Simulation summary

formula, space group, case, method, result
BaZrPbO5, C2/c, -, HSE06, volume 16.7 Å^3/atom
FeCoNi6, Cmcm, "biaxial ε∥ = -0.5%, (010) plane", PBEsol+DMFT, largest long-lived d-shell local moment in the paramagnetic state 2.532 Bohr magnetons; largest unscreened (instantaneous) d-shell local moment 2.755 Bohr magnetons